Simulation summary

The Ni_Pt defect in AuPd6Pt in P4/mmm (1 in 4) was studied in r2SCAN, where its lattice constant a equals 3.943 Å, its lattice constant c equals 7.819 Å, its mean distance from the doped site to its 12 nearest neighbours equals 2.730 Å and its change in volume per atom equals -0.478 %. The (010) facet of Ag3InSn2 in Cmcm (12.8 Å film) was studied in HSE06, where its work function equals 4.27 eV. Within PBEsol, Ti substituting for Sc in KNa2ScBr6 in R3 (1 in 4) is found to have a calculated gap between filled and empty levels of 0.080 eV. As3Bi5Se12 in Pm was studied in HSE06, where its energy of formation equals -0.25 eV per atom.